First-principles data

| compound | case | functional | remark | result |
|---|---|---|---|---|
| gas-phase reaction Al(CH2CHCH2)I2 → Al(CH2CHCH)I + HI | - | optB88-vdW//PBE0-D3(BJ) | not checked against measurements | reaction enthalpy at 298 K 220.0 kJ/mol |
| gas-phase abstraction Ru(PhEt)(chd) + OH → Ru(cyclo[C(CHCH3)CHCHCHCHCH])(chd) + H2O | PhEt: ethylbenzene, chd: 1,3-cyclohexadiene | PBE0-D3(BJ)//ωB97X-D3(BJ) | the same calculation in ωB97M-V missed its lab check on transition metals' reaction enthalpies | reaction enthalpy at 298 K -119.3 kJ/mol |
| MoF₆ + HCl → MoClF₅ + HF (gas-phase protonolysis) | - | ωB97M-V//ωB97X-D3(BJ) | this method missed its lab check on transition metals' reaction enthalpies | reaction enthalpy at 298 K 36.0 kJ/mol; Gibbs energy of reaction at 100 °C and 1 bar 31.6 kJ/mol; Gibbs energy of reaction at 200 °C and 1 bar 30.4 kJ/mol; Gibbs energy of reaction at 300 °C and 1 bar 29.2 kJ/mol; Gibbs energy of reaction at 400 °C and 1 bar 28.0 kJ/mol |
| the gas-phase reaction Si(NMe2)3(NEtMe) → SiH(NMe2)3 + MeN=CHMe | - | PBE0-D3(BJ) | not checked against measurements | reaction enthalpy at 298 K 151.5 kJ/mol; reaction entropy at 298 K and 1 bar 191 J/(mol K) |
| the gas-phase reaction Ga(vinyl)Cl2 → GaHCl2 + C2H2 | - | r²SCAN-D4//PBE0-D3(BJ) | not checked against measurements | reaction enthalpy at 298 K 188.3 kJ/mol |
| ScBr₃ + N₂H₄ → Sc(NH₂NH)Br₂ + HBr (gas-phase protonolysis) | - | ωB97M-V//ωB97X-D3(BJ) | this method missed its lab check on transition metals' reaction enthalpies | reaction enthalpy at 298 K 15.0 kJ/mol; Gibbs energy of reaction at 100 °C and 1 bar 17.2 kJ/mol; Gibbs energy of reaction at 200 °C and 1 bar 17.6 kJ/mol; Gibbs energy of reaction at 300 °C and 1 bar 17.7 kJ/mol; Gibbs energy of reaction at 400 °C and 1 bar 17.6 kJ/mol |
| gas-phase reaction SiMe3(OtBu) → SiMe3(OH) + Me2C=CH2 | - | r²SCAN-D4//PBE0-D3(BJ) | not checked against measurements | reaction enthalpy at 298 K 57.9 kJ/mol |
| gas-phase reaction Ir(EtCp)(cod) → Ir(EtCp) + cod | cod: 1,5-cyclooctadiene | r²SCAN-D4//PBE0-D3(BJ) | not checked against measurements | reaction enthalpy at 298 K 491.8 kJ/mol |
| formation of MoI₃ and HI from MoI₄ and a free H atom via gas-phase abstraction | - | PW6B95-D3(BJ)//ωB97X-D3(BJ) | the same calculation in ωB97M-V missed its lab check on transition metals' reaction enthalpies | reaction enthalpy at 298 K -64.2 kJ/mol |
| gas-phase reaction Al(CH3)ClI → Al(CH3)I + Cl | - | ωB97M(2)//PBE0-D3(BJ) | not checked against measurements | reaction enthalpy at 298 K 490.3 kJ/mol |
| the gas-phase reaction tmeda → 2 CH3N(CH2)CH3 | tmeda: tetramethylethylenediamine | CCSD(T)//PBE0-D3(BJ) | not checked against measurements | reaction enthalpy at 298 K 301.0 kJ/mol |
| gas-phase reaction BH2I → BHI + H | - | r²SCAN-D4//PBE0-D3(BJ) | not checked against measurements | reaction enthalpy at 298 K 411.6 kJ/mol |
| gas-phase reaction Hf(CH3O)(MeCp)2(CH3) + Si(OH)(NH2)3 → Hf(OSi(NH2)3)(CH3O)(MeCp)2 + CH4 | second reactant: a molecular model of a silanol on nitride; surface modeled: silicon nitride | PBE0-D3(BJ)//ωB97X-D3(BJ) | not checked against measurements | reaction enthalpy at 298 K -180.1 kJ/mol |
| bimolecular gas-phase exchange CuCl + SiH₂Cl₂ → CuH + SiHCl₃ | - | PBE0-D3(BJ)//ωB97X-D3(BJ) | not checked against measurements | reaction enthalpy at 298 K 23.6 kJ/mol |
| the gas-phase reaction Ru(acac)2(CO)2 → Ru(acac)2(CO) + CO | acac: acetylacetonate | RPBE//PBE0-D3(BJ) | the same calculation in ωB97M-V missed its lab check | reaction enthalpy at 298 K 154.3 kJ/mol |
| gas-phase protolysis Rh(C2H4)2Cp + HI → Rh(C2H4)2I + CpH | - | r²SCAN-D4//ωB97X-D3(BJ) | the same calculation in ωB97M-V missed its lab check on transition metals' reaction enthalpies | reaction enthalpy at 298 K 65.9 kJ/mol |